DFT results

amorphous Na₂Si₂O₅ (a-Na₂Si₂O₅); r²SCAN on r²SCAN+rVV10 cells (remark: a learned potential made the glass); static dielectric constant 5.92; electronic dielectric constant 2.27